{"formula": "Hf2S2SeTe", "sg": "Cm", "case": "Cm order with 50% unlike pairs", "xc": "BEEF-vdW", "remark": "doubtful: it includes the strain energy of another functional's geometry", "energy relative to the Pm ordering with 60% unlike pairs [meV per atom]": -10.95}